Computed values

We ran r²SCAN+rVV10 on a (N<sub>2</sub>O)(SO<sub>2</sub>F<sub>2</sub>)<sub>3</sub>(010) slab in P1 and found that its surface energy γ is 0.1 J/m2.
We ran DFT (r2SCAN) on a BaMg<sub>2</sub>O<sub>3</sub>(010) slab in Immm and found that its surface energy γ is 1.0 J/m2.
When a C40 NbSi<sub>2</sub>(10-12) slab in P6<sub>2</sub>22 is calculated with DFT (r2SCAN), the surface energy γ is 2.2 J/m2.
When the (112) surface of V3W2Re2Os2Al in I4/mmm is calculated with DFT (r2SCAN), the surface energy γ is 3.7 J/m2.
We ran r²SCAN+rVV10 on a FeW<sub>4</sub>(N<sub>2</sub>)<sub>2</sub>(N<sub>3</sub>)<sub>22</sub>Br(010) slab in P1 (remark: perhaps lowered by a distortion) and found that its surface energy γ is 0.2 J/m2.
When a MgNi<sub>2</sub>O<sub>3</sub>(103) slab in Immm is calculated with DFT (r2SCAN), the surface energy γ is 1.1 J/m2.
When an Y<sub>6</sub>Mg<sub>3</sub>O<sub>2</sub>N<sub>2</sub>Se<sub>6</sub>F<sub>2</sub>(111) slab in P-1 is calculated with r²SCAN+rVV10, the surface energy γ is 0.8 J/m2.
When the (001) surface of Mn5As4 in Cmc21 is calculated with DFT (r2SCAN), the surface energy γ is 0.8 J/m2.